homogeneous gas reaction in which AlH(CH₃)₂ and SiH₂Cl₂ swap ligands to yield AlH(CH₃)Cl and SiH₂ClCH₃
functional: ωB97X-D3(BJ)
entropy of reaction at 298 K and 1 bar: 1.3 J/(mol K)
ΔZPE_rxn: 4.0 kJ/mol